Computed values

## a free-standing (001) film of 6 cation layers cut from monoclinic (P21/c) Hf0.5Zr0.5O2, Hf and Zr in alternate planes, 2×1 cell, bare, doped with 1 Zn for Hf and 1 O vacancy per 53 Å² cell, dopants in the middle layers
LDA on r2SCAN+rVV10 geometries results
remark: not checked against measurements; its sign can depend on which middle layer the dopants took
ΔE_vac(doped) − ΔE_vac(undoped), both taken as the originally higher-E_vac face minus the originally lower one: 0.23 eV

## a free-standing (001) film of 6 cation layers cut from polar orthorhombic (Pca21) ZrO2, polar axis c, 1×2 cell, with 2 × (OH⁻ added on the positive face and H⁺ added on the negative face), doped with 1 Ce for Zr per 53 Å² cell, dopants in the outermost cation layer at the polarization's positive face
r2SCAN on r2SCAN+rVV10 geometries results
remark: not checked against measurements; sensitive to the arrangement of H
change in vacuum-level discontinuity on dopant incorporation (surface with positive polarization charge minus surface with negative polarization charge): 0.01 eV

## freestanding (-111)-oriented monoclinic Hf0.5Zr0.5O2 (P21/c) thin film with a thickness of 6 cation layers, Hf and Zr in alternate planes, with 2 H2O taken up on each face, doped with 2 N for O and 1 O vacancy per 44 Å² cell, dopants in the middle layers
r2SCAN on r2SCAN+rVV10 geometries results
remark: not checked against measurements; sensitive to the arrangement of H; its sign can depend on which middle layer the dopants took
ΔE_vac(doped) − ΔE_vac(undoped), both taken as the originally higher-E_vac face minus the originally lower one: 0.26 eV

## a free-standing (101) film of 6 cation layers cut from tetragonal (P42/nmc) Hf0.5Zr0.5O2, indexed on a 3.6 × 3.6 × 5.2 Å cell, Hf and Zr in alternate planes, 1×2 cell, bare, doped with 1 Si for Hf per 90 Å² cell, dopants in the middle layers
LDA on r2SCAN+rVV10 geometries results
remark: not checked against measurements; its sign can depend on which middle layer the dopants took
ΔE_vac(doped) − ΔE_vac(undoped), both taken as the originally higher-E_vac face minus the originally lower one: -0.02 eV